Relaxed structures from a DFT study of these cases:
- an O vacancy with added H near the interface of amorphous HfO2 on amorphous Al2O3
- an O vacancy near the interface of amorphous HfO2 on amorphous Al2O3

They can include metastable forms and reference structures, such as a clean host or a free molecule. Learned potentials proposed many of the starting structures, and made any amorphous part.

A periodic cell (Al52HHf40O157, charge -1), relaxed in r2SCAN:
250
Lattice="11 0 0 0 11 0 0 0 23.3476" pbc="T T T"
Al 7.799 5.736 -0.001
Al 3.328 7.17 0.01
O 0.77 4.523 0.153
Hf 0.066 6.564 0.256
Hf 1.206 9.511 0.34
O 2.428 0.177 0.526
Hf 4.706 2.308 0.45
O 9.68 3.085 0.513
O 3.778 5.457 0.517
O 7.149 7.261 0.636
Hf 8.176 1.851 0.804
Hf 4.533 10 0.964
O 1.774 7.618 1.149
Hf 8.084 8.954 1.083
O 10.076 8.243 1.155
O 4.446 7.833 1.317
O 8.621 10.996 1.464
O 7.489 4.966 1.593
O 1.002 1.945 1.686
O 6.336 9.843 1.778
Hf 5.365 5.823 1.856
O 4.407 1.156 2.006
O 5.071 3.763 1.967
O 10.194 5.644 2.014
Hf 0.082 3.778 2.162
O 0.895 9.871 2.348
O 7.051 1.763 2.596
O 3.45 9.941 2.639
Hf 2.357 0.726 2.766
O 1.653 4.417 3.046
Hf 2.908 8.002 3.057
Hf 10.671 8.35 3.164
O 8.449 9.044 3.162
Hf 8.437 5.261 3.342
O 3.907 6.278 3.306
Hf 7.402 10.906 3.376
O 9.56 3.486 3.547
O 6.6 6.458 3.489
Hf 5.299 2.634 3.678
O 1.191 7.188 3.655
O 3.493 1.827 4.142
O 9.414 6.964 4.178
O 7.101 3.963 4.348
O 8.978 0.573 4.491
O 1.271 0.856 4.457
O 4.517 4.23 4.618
Hf 2.602 5.176 4.617
Hf 7.449 7.939 4.724
O 6.33 9.746 4.673
O 3.201 8.54 4.944
O 10.774 9.171 4.975
O 6.473 1.547 5.15
Hf 8.401 2.519 5.088
Hf 10.774 0.111 5.508
O 1.917 3.513 5.567
Hf 5.708 5.558 5.659
O 7.739 6.059 5.768
O 5.761 7.596 5.861
O 1.266 6.07 6.004
Hf 4.637 9.286 6.008
O 4.19 0.266 6.072
Hf 2.643 1.627 6.119
Hf 10.435 7.178 6.121
O 10.288 2.095 6.206
O 10.016 5.082 6.15
O 8.571 8.641 6.192
O 3.79 5.938 6.387
O 1.425 0.004 6.845
O 8.077 3.17 6.939
O 4.359 2.805 7.019
Hf 0.621 4.109 6.994
Hf 5.666 1.223 7.204
O 0.85 8.207 7.316
O 9.909 10.62 7.413
O 7.738 0.805 7.543
O 6.252 5.008 7.533
Hf 8.402 5.122 7.535
Hf 2.501 6.99 7.594
Hf 7.942 9.814 7.624
O 5.896 10.094 7.664
O 1.601 2.408 7.837
O 3.689 8.704 7.81
O 9.486 6.951 7.866
Hf 9.42 1.814 8.133
O 1.685 5.232 8.279
O 10.068 3.803 8.413
Hf 0.627 9.939 8.389
O 3.877 0.759 8.646
Hf 4.902 3.998 8.681
O 6.021 2.319 8.953
O 10.984 0.813 9.385
O 4.198 5.861 9.351
O 8.439 9.269 9.412
Hf 4.277 9.895 9.419
Hf 2.239 1.634 9.607
O 8.329 5.479 9.605
O 3.191 3.483 9.698
H 10.748 5.79 9.751
O 2.226 7.299 9.808
O 2.124 10.346 9.75
O 0.012 8.659 9.943
O 8.902 2.234 10.04
Hf 9.504 7.247 9.967
O 5.799 8.441 10.009
Hf 2.203 5.261 10.222
O 5.852 10.915 10.402
Hf 9.659 4.182 10.542
O 0.801 3.871 10.602
O 5.637 3.939 10.817
Hf 5.641 1.85 10.909
Hf 4.568 7.114 10.882
Hf 7.268 9.595 11.067
O 3.748 1.47 11.248
O 3.616 8.922 11.218
Hf 10.177 0.916 11.312
Hf 1.498 8.896 11.366
O 8.32 7.854 11.513
O 1.306 1.496 11.572
O 8.226 0.297 11.779
O 3.172 5.977 11.979
O 8.252 4.438 12.116
Al 6.521 4.718 12.086
O 6.116 6.458 12.058
O 10.982 10.155 12.09
O 10.201 2.739 12.168
Al 0.894 3.236 12.249
Al 2.742 1.228 12.722
O 6.462 2.06 12.747
Al 10.611 6.304 12.664
O 1.088 7.459 12.815
Al 7.435 7.329 12.992
O 6.786 9.094 13.001
O 0.632 4.841 13.124
O 2.12 10.462 13.211
Al 8.1 1.302 13.367
O 2.256 2.942 13.376
Al 2.647 6.614 13.593
O 4.237 0.639 13.653
O 9.805 0.719 13.698
O 8.934 6.41 13.709
O 6.54 4.545 13.889
Al 0.329 10.668 13.865
Al 8.334 4.524 14.003
O 3.499 8.184 13.997
Al 5.615 1.516 14.226
O 8.605 2.784 14.335
Al 3.557 10.015 14.264
O 4.325 5.818 14.478
O 7 0.434 14.566
Al 1.506 4.129 14.687
Al 6.797 9.655 14.685
O 6.665 7.322 14.76
O 0.866 1.207 14.869
Al 10.216 2.114 14.906
Al 4.83 7.483 15.007
Al 5.331 4.568 15.145
O 1.928 5.87 15.094
O 10.828 9.623 15.207
O 5.128 9.498 15.315
O 5.199 2.746 15.448
O 10.825 3.803 15.354
O 8.228 9.14 15.597
O 8.415 5.162 15.82
Al 8.226 7.229 15.794
O 3.066 10.837 15.782
Al 2.183 1.367 16.03
O 2.392 3.221 15.994
O 9.988 7.046 16.225
O 9.673 1.198 16.329
Al 9.309 10.395 16.336
Al 10.258 5.176 16.45
Al 0.046 8.434 16.5
O 4.248 7.298 16.681
Al 2.311 6.274 16.819
O 5.823 4.878 16.886
Al 4.326 10.29 16.996
Al 5.514 2.358 17.212
O 1.612 7.921 17.165
Al 7.604 4.678 17.341
O 5.333 0.674 17.449
O 7.249 2.847 17.39
O 0.754 5.486 17.36
O 7.361 7.128 17.438
Al 8.531 1.653 17.557
O 10.334 9.681 17.628
O 8.002 10.982 17.579
O 2.499 1.56 17.742
Al 2.528 3.401 17.784
Al 5.613 7.583 17.765
O 3.192 5.168 17.934
O 9.613 4.389 17.965
O 5.495 9.292 17.992
O 2.944 10.073 18.197
O 4.413 3.152 18.438
Al 4.902 4.971 18.472
Al 6.795 10.301 18.634
Al 2.106 8.661 18.69
O 1.171 3.531 18.965
Al 0.169 5.034 19.028
O 9.15 2.05 19.133
O 7.618 5.135 19.078
Al 2.689 0.512 19.243
O 5.33 6.584 19.16
Al 7.999 7.009 19.235
Al 10.685 10.374 19.225
O 0.855 0.632 19.541
O 9.712 6.927 19.509
O 7.613 8.903 19.454
Al 8.825 3.847 19.586
O 0.679 8.997 19.686
O 3.061 7.923 19.94
O 1.108 6.258 19.968
O 6.701 0.443 20.083
Al 0.999 2.294 20.209
O 2.752 1.984 20.3
O 5.351 4.452 20.281
Al 3.975 3.212 20.393
O 9.452 10.782 20.392
Al 8.266 1.281 20.521
Al 10.998 7.564 20.463
O 3.795 10.651 20.523
O 10.268 4.236 20.557
O 7.831 3.044 20.844
Al 2.691 6.314 20.772
Al 5.747 6.115 20.972
O 7.271 7.025 20.974
O 2.979 4.536 21.118
Al 3.994 8.897 21.133
Al 7.259 8.765 21.173
Al 5.289 0.327 21.254
O 5.076 2.257 21.418
O 5.672 9.397 21.548
Al 6.391 3.51 21.64
O 4.34 6.979 21.707
O 0.49 2.421 21.919
Al 9.548 10.644 22.14
O 0.078 8.095 22.173
O 8.481 1.029 22.303
Al 10.39 3.886 22.36
O 6.429 5.125 22.396
O 1.955 6.359 22.423
O 8.393 9.323 22.427
O 9.46 5.555 22.728
O 3.134 8.982 22.769
Al 2.518 4.578 22.898
O 0.085 10.965 22.889
O 5.181 0.419 23.033
O 2.84 2.816 23.235
Al 1.363 1.567 23.292
O 6.631 2.751 23.296

A periodic cell (Al52HHf40O157, charge +1), relaxed in r2SCAN:
250
Lattice="11 0 0 0 11 0 0 0 23.3476" pbc="T T T"
O 0.791 4.53 0.137
Al 3.342 7.182 0.059
Hf 0.071 6.574 0.241
Hf 1.245 9.533 0.354
O 2.468 0.187 0.54
Hf 4.75 2.284 0.451
O 9.712 3.085 0.493
O 3.787 5.481 0.567
O 7.092 7.298 0.592
Hf 8.215 1.842 0.805
Hf 4.547 10.002 1.047
Hf 8.065 8.963 1.117
O 1.738 7.632 1.209
O 10.005 8.198 1.155
O 4.442 7.842 1.382
O 7.491 5.017 1.521
O 8.592 10.974 1.473
O 1.029 1.95 1.68
O 5.098 3.771 1.949
Hf 5.389 5.857 1.873
O 4.448 1.142 2.028
O 10.228 5.651 1.991
O 6.307 9.816 1.978
Hf 0.119 3.781 2.124
O 0.843 9.884 2.335
O 7.097 1.779 2.604
O 3.403 9.937 2.683
Hf 2.385 0.76 2.783
O 1.68 4.421 3.046
Hf 2.895 7.991 3.141
Hf 10.677 8.345 3.127
Hf 8.458 5.27 3.235
O 8.475 9.046 3.195
O 3.936 6.292 3.387
Hf 7.43 10.932 3.442
O 9.576 3.483 3.458
O 6.659 6.5 3.48
Hf 5.303 2.651 3.647
O 1.165 7.175 3.759
O 3.489 1.878 4.134
O 9.414 6.925 4.165
O 7.142 4.014 4.3
O 9.056 0.656 4.408
O 1.305 0.847 4.471
O 4.533 4.231 4.643
Hf 2.606 5.112 4.638
Hf 7.536 7.938 4.767
O 10.756 9.17 4.947
Hf 8.442 2.579 4.994
O 3.139 8.55 5.016
O 6.49 1.577 5.077
O 6.838 9.887 5.169
Hf 10.78 0.098 5.45
O 1.909 3.462 5.591
Hf 5.651 5.614 5.65
O 5.724 7.688 5.762
O 4.207 0.184 5.891
O 7.664 6.106 5.85
O 9.979 4.964 6.03
Hf 10.503 7.089 6.029
O 1.281 5.957 6.092
Hf 2.638 1.567 6.161
O 10.281 2.107 6.206
O 8.733 8.415 6.311
Hf 4.482 9.209 6.25
O 3.777 5.964 6.442
O 8.075 3.154 6.881
O 1.352 10.957 6.851
Hf 5.618 1.197 7.04
O 4.274 2.77 6.964
Hf 0.595 4.071 6.998
O 0.868 8.153 7.303
Hf 7.808 9.86 7.302
O 9.817 10.653 7.335
Hf 8.346 5.069 7.422
O 7.675 0.842 7.451
O 6.156 4.903 7.485
Hf 2.46 6.884 7.709
O 5.782 10.156 7.739
O 1.516 2.381 7.837
O 9.712 6.694 7.847
Hf 9.368 1.802 8.026
O 3.624 8.622 7.999
O 3.617 0.679 8.32
Hf 0.495 9.849 8.309
O 1.609 5.147 8.425
O 10.065 3.785 8.47
Hf 4.821 3.903 8.658
O 5.907 2.248 8.806
O 8.235 9.234 9.155
O 10.79 0.868 9.412
O 8.169 5.541 9.446
O 4.144 5.805 9.351
Hf 2.174 1.491 9.539
Hf 4.255 10.155 9.572
Hf 9.185 7.393 9.68
O 1.889 10.241 9.711
O 3.115 3.327 9.832
O 8.443 2.458 9.851
O 2.102 7.174 9.929
O 10.83 8.588 9.897
O 5.702 8.608 10.118
O 6.031 0.1 10.284
Hf 9.444 4.255 10.441
Hf 2.266 5.104 10.354
Hf 6.676 1.963 10.652
O 5.771 3.858 10.747
O 3.697 0.735 10.85
H 10.088 6.183 10.809
Hf 4.454 7.19 10.798
O 0.485 4.508 10.932
Hf 7.263 9.666 10.961
O 3.458 8.925 11.207
Hf 1.391 8.697 11.286
Hf 10.386 0.846 11.393
O 8.166 7.853 11.354
O 8.271 0.469 11.648
O 1.392 1.439 11.599
O 10.091 2.771 11.943
O 8.193 4.602 12.026
O 3.183 6.021 12.008
O 5.977 6.503 12.019
Al 6.441 4.779 12.09
O 10.977 10.058 12.129
Al 2.85 0.708 12.35
Al 0.3 3.904 12.571
O 6.576 2.136 12.716
Al 7.259 7.482 12.892
O 6.756 9.235 12.92
O 0.976 7.365 12.97
O 2.131 10.29 13.215
O 1.824 3.788 13.314
Al 8.176 1.333 13.374
O 4.205 0.632 13.546
O 10.302 5.074 13.505
O 9.913 0.74 13.649
Al 2.716 6.526 13.657
Al 10.501 6.811 13.825
O 8.752 7.098 13.785
Al 8.513 4.504 13.889
O 6.666 4.645 13.887
Al 0.415 10.653 13.882
O 3.474 8.133 14.048
Al 5.625 1.52 14.083
O 8.767 2.792 14.303
Al 3.574 9.961 14.297
O 7.025 0.452 14.502
O 4.315 5.766 14.505
O 6.544 7.439 14.72
Al 6.785 9.673 14.657
O 0.982 1.217 14.842
Al 10.33 2.057 14.964
Al 1.647 4.093 14.991
Al 4.793 7.464 15.043
Al 5.423 4.562 15.114
O 1.898 5.866 15.158
O 10.871 9.63 15.197
O 5.287 2.752 15.336
O 5.121 9.539 15.295
O 0.001 3.667 15.546
Al 8.202 7.275 15.594
O 8.22 9.168 15.594
O 8.545 5.242 15.718
O 10.301 7.035 15.735
O 3.072 10.777 15.789
O 2.641 3.139 16.034
Al 2.266 1.312 16.052
O 9.704 1.135 16.322
Al 10.33 5.11 16.428
Al 9.305 10.356 16.379
Al 0.165 8.46 16.472
O 4.278 7.287 16.72
O 5.892 4.888 16.846
Al 2.354 6.296 16.897
Al 4.393 10.291 16.989
Al 5.584 2.375 17.119
O 1.691 7.954 17.184
O 5.354 0.706 17.343
O 7.322 2.869 17.306
Al 7.696 4.735 17.284
O 0.737 5.576 17.401
O 7.481 7.082 17.351
Al 8.56 1.648 17.546
O 10.358 9.604 17.624
O 8.05 10.968 17.619
Al 5.712 7.572 17.736
O 2.496 1.51 17.767
Al 2.643 3.329 17.858
O 9.598 4.391 17.909
O 5.598 9.289 17.944
O 3.23 5.149 17.957
O 3.045 10.069 18.229
O 4.489 3.136 18.386
Al 4.971 4.956 18.456
Al 2.182 8.675 18.722
Al 6.884 10.24 18.683
O 1.188 3.541 18.927
O 9.183 2.038 19.119
Al 0.186 5.061 19.059
O 7.642 5.121 19.056
O 5.434 6.582 19.139
Al 8.053 6.956 19.243
Al 10.722 10.353 19.227
Al 2.729 0.495 19.278
O 9.785 6.872 19.467
O 7.67 8.823 19.468
O 0.886 0.614 19.563
Al 8.833 3.824 19.559
O 0.727 8.985 19.68
O 1.154 6.248 20.009
O 3.114 7.909 19.962
O 6.737 0.41 20.088
Al 1.016 2.303 20.185
O 2.784 2.019 20.258
O 5.369 4.441 20.259
Al 4.012 3.222 20.438
O 9.474 10.746 20.383
Al 8.302 1.263 20.519
O 10.279 4.223 20.528
Al 0.039 7.559 20.464
O 3.803 10.652 20.585
O 7.846 3.021 20.82
Al 2.733 6.315 20.815
Al 5.774 6.101 20.968
O 7.342 6.971 21.016
O 3.018 4.541 21.161
Al 7.305 8.716 21.203
Al 4.029 8.881 21.171
Al 5.334 0.289 21.282
O 5.101 2.238 21.447
O 5.717 9.373 21.51
Al 6.427 3.484 21.648
O 4.379 6.971 21.727
O 0.531 2.431 21.903
Al 9.583 10.62 22.14
O 0.086 8.114 22.168
O 8.532 1.021 22.298
Al 10.412 3.886 22.342
O 6.422 5.098 22.379
O 1.986 6.386 22.457
O 8.408 9.322 22.453
O 9.474 5.563 22.702
O 3.175 8.973 22.813
Al 2.551 4.585 22.933
O 0.121 10.969 22.886
O 5.253 0.369 23.072
Al 1.393 1.572 23.285
O 6.672 2.734 23.3
O 2.882 2.817 23.252
Al 7.788 5.796 23.264

A periodic cell (Al52HHf40O157, net moment 1 μB), relaxed in r2SCAN:
250
Lattice="11 0 0 0 11 0 0 0 23.3476" pbc="T T T"
Al 3.328 7.165 0.015
O 0.772 4.519 0.151
Hf 0.068 6.559 0.243
Hf 1.209 9.506 0.347
Hf 4.71 2.3 0.445
O 2.433 0.172 0.536
O 9.685 3.081 0.513
O 3.775 5.455 0.526
O 7.147 7.262 0.624
Hf 8.183 1.846 0.809
Hf 4.536 9.993 0.969
Hf 8.091 8.946 1.09
O 1.769 7.609 1.159
O 10.083 8.24 1.153
O 4.445 7.829 1.323
O 8.617 10.987 1.473
O 7.493 4.972 1.585
O 1.005 1.94 1.684
O 6.337 9.831 1.792
Hf 5.371 5.818 1.853
O 4.419 1.155 2.012
O 5.077 3.76 1.961
O 10.206 5.651 2.017
Hf 0.09 3.774 2.153
O 0.904 9.855 2.36
O 7.073 1.765 2.62
O 3.459 9.938 2.65
Hf 2.361 0.721 2.762
O 1.662 4.405 3.047
Hf 2.916 7.999 3.061
Hf 10.684 8.315 3.156
O 8.457 9.03 3.169
Hf 8.446 5.261 3.327
O 3.921 6.279 3.318
Hf 7.402 10.893 3.37
O 9.56 3.482 3.535
O 6.615 6.458 3.495
Hf 5.295 2.632 3.669
O 1.208 7.165 3.68
O 3.489 1.824 4.143
O 9.427 6.954 4.191
O 7.103 3.973 4.345
O 8.973 0.559 4.493
O 1.268 0.852 4.452
O 4.52 4.229 4.614
Hf 2.608 5.173 4.606
Hf 7.464 7.931 4.735
O 6.356 9.748 4.71
O 3.214 8.529 4.952
O 10.785 9.147 4.977
Hf 8.395 2.514 5.059
O 6.457 1.563 5.16
Hf 10.772 0.095 5.486
O 1.914 3.515 5.569
Hf 5.724 5.55 5.651
O 7.75 6.057 5.782
O 5.76 7.585 5.862
O 1.306 6.062 6.03
Hf 4.642 9.281 6.016
O 4.178 0.261 6.086
Hf 2.631 1.626 6.107
O 10.039 5.088 6.149
Hf 10.487 7.18 6.118
O 10.289 2.084 6.186
O 8.584 8.616 6.22
O 3.812 5.884 6.439
O 1.417 0.009 6.84
O 8.098 3.176 6.917
O 4.338 2.811 7.001
Hf 0.634 4.121 7
Hf 5.657 1.235 7.186
O 0.894 8.201 7.33
O 9.905 10.618 7.409
O 7.733 0.812 7.515
O 6.273 5.009 7.541
Hf 8.421 5.118 7.52
Hf 2.547 6.959 7.631
Hf 7.93 9.82 7.605
O 5.886 10.112 7.682
O 1.591 2.417 7.84
O 3.692 8.701 7.828
O 9.555 6.934 7.886
Hf 9.425 1.797 8.079
O 10.072 3.801 8.416
O 1.577 5.288 8.35
Hf 0.64 9.932 8.37
Hf 4.87 4.022 8.627
O 3.857 0.788 8.67
O 5.993 2.347 8.926
O 4.125 5.89 9.296
O 10.965 0.812 9.382
O 8.415 9.246 9.396
Hf 4.272 9.923 9.415
Hf 2.209 1.656 9.62
O 8.399 5.485 9.606
O 3.177 3.506 9.703
O 2.113 10.349 9.755
O 2.241 7.315 9.906
Hf 9.463 7.307 9.936
O 0.005 8.667 9.942
O 8.828 2.216 9.986
O 5.781 8.449 10.002
Hf 2.163 5.241 10.266
H 10.827 5.914 10.275
O 5.837 10.944 10.419
Hf 9.592 4.025 10.511
O 0.759 3.795 10.565
O 5.643 3.985 10.783
Hf 5.59 1.893 10.88
Hf 4.522 7.13 10.854
Hf 7.23 9.598 11.064
O 3.633 8.956 11.233
Hf 10.178 0.821 11.299
O 3.706 1.507 11.266
Hf 1.523 8.897 11.359
O 8.313 7.857 11.507
O 1.265 1.465 11.599
O 8.231 0.274 11.764
O 3.182 5.947 11.997
O 6.101 6.49 12.036
O 10.128 2.67 12.116
O 8.284 4.49 12.084
Al 6.532 4.76 12.051
O 10.968 10.112 12.111
Al 0.815 3.204 12.232
Al 2.711 1.238 12.739
O 6.46 2.074 12.701
Al 10.629 6.386 12.81
O 1.099 7.455 12.823
O 0.489 4.835 13.034
Al 7.417 7.345 12.993
O 6.785 9.107 13.002
O 2.115 10.459 13.202
Al 8.105 1.318 13.332
O 2.19 2.98 13.352
Al 2.72 6.606 13.612
O 4.206 0.68 13.679
O 9.799 0.708 13.701
O 8.969 6.423 13.669
O 6.561 4.585 13.85
Al 0.327 10.661 13.874
Al 8.348 4.536 13.993
O 3.506 8.198 13.998
Al 5.611 1.554 14.201
O 8.611 2.796 14.304
Al 3.551 10.025 14.262
O 6.997 0.471 14.536
O 4.335 5.861 14.489
Al 1.495 4.096 14.685
Al 6.804 9.705 14.677
O 6.688 7.312 14.755
O 0.866 1.205 14.861
Al 10.205 2.104 14.909
Al 4.853 7.532 15.022
Al 5.365 4.614 15.127
O 1.91 5.838 15.051
O 10.823 9.619 15.212
O 10.816 3.805 15.331
O 5.141 9.509 15.3
O 5.212 2.807 15.4
O 8.219 9.161 15.595
O 8.412 5.176 15.802
Al 8.209 7.267 15.834
O 3.03 10.793 15.785
Al 2.177 1.339 16.04
O 2.385 3.196 15.985
O 9.98 7.056 16.211
O 9.66 1.201 16.33
Al 9.312 10.4 16.341
Al 10.242 5.173 16.441
Al 0.046 8.438 16.51
O 4.276 7.342 16.689
Al 2.28 6.256 16.8
O 5.84 4.894 16.877
Al 4.331 10.296 16.992
Al 5.503 2.393 17.165
O 1.617 7.913 17.152
O 5.287 0.72 17.33
Al 7.62 4.662 17.335
O 0.734 5.485 17.345
O 7.244 2.846 17.367
O 7.366 7.155 17.46
Al 8.514 1.649 17.561
O 10.334 9.684 17.632
O 8.001 10.973 17.587
O 2.483 1.549 17.746
Al 2.532 3.389 17.778
Al 5.619 7.612 17.793
O 9.595 4.372 17.942
O 3.192 5.171 17.891
O 5.525 9.33 18.011
O 2.959 10.067 18.204
O 4.407 3.164 18.417
Al 4.9 4.982 18.454
Al 2.12 8.651 18.683
Al 6.863 10.254 18.684
O 1.172 3.538 18.955
Al 0.163 5.042 19.027
O 9.139 2.047 19.131
O 7.622 5.128 19.071
Al 2.693 0.506 19.249
O 5.328 6.586 19.167
Al 10.695 10.373 19.231
Al 8.017 6.98 19.252
O 9.738 6.88 19.495
O 7.657 8.869 19.492
O 0.861 0.629 19.554
Al 8.826 3.839 19.585
O 0.684 8.986 19.671
O 3.069 7.921 19.944
O 1.128 6.254 19.957
O 6.712 0.434 20.083
Al 1.007 2.301 20.203
O 2.76 1.989 20.291
O 5.362 4.444 20.269
Al 3.986 3.212 20.387
O 9.457 10.781 20.393
Al 8.273 1.28 20.531
O 10.273 4.23 20.547
Al 0.011 7.554 20.453
O 3.797 10.649 20.534
Al 2.701 6.313 20.776
O 7.844 3.044 20.859
Al 5.741 6.101 20.976
O 7.282 6.992 20.991
O 2.993 4.535 21.119
Al 3.997 8.895 21.138
Al 7.267 8.73 21.207
Al 5.297 0.319 21.255
O 5.083 2.25 21.416
O 5.681 9.385 21.542
Al 6.395 3.5 21.644
O 4.342 6.974 21.714
O 0.494 2.419 21.915
Al 9.556 10.636 22.141
O 0.078 8.087 22.163
O 8.487 1.019 22.31
Al 10.391 3.878 22.354
O 6.411 5.111 22.407
O 1.957 6.355 22.423
O 8.405 9.314 22.437
O 9.46 5.546 22.724
O 3.135 8.976 22.777
Al 2.523 4.572 22.898
O 0.092 10.96 22.893
O 5.186 0.408 23.035
O 2.843 2.809 23.234
Al 1.365 1.561 23.289
O 6.636 2.738 23.301
Al 7.794 5.735 23.331
